Computed values

triclinic C₈H₁₈Cl₃O₅Pr (space group P1̄) | r²SCAN+rVV10 | mean Bader effective charge Q_B of Pr: 2.27 e | mean Bader effective charge Q_B of H: 0.12 e | mean Bader effective charge Q_B of C: 0.46 e | mean Bader effective charge Q_B of O: -1.17 e | mean Bader effective charge Q_B of Cl: -0.75 e
orthorhombic DyNi(SO₄)(OH)₃ (space group Pnma) | r²SCAN+U | mean Bader effective charge Q_B of Dy: 2.31 e | mean Bader effective charge Q_B of Ni: 1.38 e | mean Bader effective charge Q_B of H: 0.61 e | mean Bader effective charge Q_B of S: 4.09 e | mean Bader effective charge Q_B of O: -1.37 e